First-principles data

Compound  Symmetry  System  Functional  Remark  Result
ordered HfZr0.25Ti0.75O  Cm  -  r²SCAN+rVV10  -  electronic DOS in a window of about ±0.4 eV centered on the Fermi energy 0.308 states/eV per atom
PdSBr  C2/m  +1.5% biaxial strain in the (001) plane  HSE  -  calculated Eg^dir 1.814 eV
CsRbHg2SbP  P-3m1  -  AM05  -  volume 34.4 Å3/atom
O8Sr2W3  C2/m  ε_biax = -1.2% in the (010) plane  HSE  -  calculated bandgap energy 0.00 eV
C22H18O2  P-1  P = 0.5 GPa  rVV10  without LO-TO splitting  highest optical phonon frequency at Γ 3151 cm⁻¹
Au2Pb  Fd-3m  -1.5% biaxial strain in the (001) plane  AM05  without LO-TO splitting  highest optical phonon frequency at Γ 190 cm⁻¹
Zn2HgP6F6  C2/m  -  vdW-DF-C09  -  electron effective mass 0.23 mₑ
HfTa3Mo4  P4/mmm  -  BLYP  -  electronic DOS in a window of about ±0.2 eV centered on the Fermi energy 0.910 states/eV per atom